clean rutile SnO2(110) surface, etch step CHF3(g) → CF2 (near the surface, with no covalent bond to it) + F (on 1 Sn) + H (on 1 O) (CHF3 breaking its C-F bond), 1.29 nm² surface cell by r²SCAN+rVV10 (remark: sensitive to the slab's thickness) -> ΔZPE‡ (relative to the adsorbed state) -0.17 eV, ΔE_ZPE of the transition state vs. separated reactants -0.15 eV, ZPE(adsorbed reactant state) − ZPE(separated reactants) 0.03 eV